## clean TiN(100), reaction [C6H5S]* + Mo(CO)6 → [C6H5S]Mo(CO)5* + CO at a full inhibitor layer of benzenethiol (bound by PhSH → C6H5S* + ½ H2; 2.8 per nm²), less one molecule per cell,, lateral cell area: 1.78 nm²
r2SCAN+rVV10 results
length of the reacting Mo–S bond in the transition-state structure: 3.22 Å
length of the reacting Mo–C bond in the transition-state structure: 2.78 Å

## amorphous HfO₂ with 6.7 OH/nm², reaction C8H17S* + H* → OctSH at a full inhibitor layer of 1-octanethiol (bound by OctSH + OH* → C8H17S* + H2O; 4.2 per nm²), lateral cell area: 1.19 nm²
transition-state theory on rev-vdW-DF2//r2SCAN+rVV10 results
remark: r2SCAN+rVV10 missed its lab check on layers' densities and losses; one patch of a glass that a learned potential made
k_B T² d ln k_fwd/dT at 250 °C: 0.48 eV
log10 of the forward rate constant in s⁻¹ at 250 °C: 8.8
log10 of the back-reaction rate constant in s⁻¹ at 250 °C: 5.0
E_a for desorption of the gaseous product (Arrhenius, 250 °C): 1.30 eV
common logarithm of k_des in s⁻¹ for the volatile product at 250 °C: 7.5

## amorphous SiO₂ with 4.1 OH/nm², Mo(CO)6 adsorbed on a full inhibitor layer of (dimethylamino)dimethyl(octyl)silane (bound by SiMe2(nOct)(NMe2) + H* → SiC10H23* + C2H7N; 2.8 per nm²), less one molecule per cell,, lateral cell area: 1.45 nm²
transition-state theory on rev-vdW-DF2//r2SCAN+rVV10 results
remark: not checked against measurements; a better pose may have been missed; one patch of a glass that a learned potential made; the reference layer relaxed to a lower form; the slab has a lower form; with estimated vibrations
Arrhenius E_a for molecular desorption at 250 °C: 0.35 eV
log10 of the molecular desorption rate constant in s⁻¹ at 150 °C: 12.2
log10 of the molecular desorption rate constant in s⁻¹ at 250 °C: 13.0

## tungsten (110) surface with an ordered (2×1) oxygen adlayer in three-fold hollows at half-monolayer coverage, reaction HfCl4 → HfCl3* + Cl* at a full inhibitor layer of (dimethylamino)trimethylsilane (bound by SiMe3(NMe2) → SiC3H9* + C2H6N*; 1.2 per nm²), less one molecule per cell,, lateral cell area: 1.70 nm²
r2SCAN+rVV10 results
net Bader charge of the reacting W atom at the TS: 0.55 e
net Bader charge of the reacting O atom at the TS: -1.27 e
net Bader charge of the reacting Hf atom at the TS: 2.51 e
net Bader charge of the reacting Cl atom at the TS: -0.63 e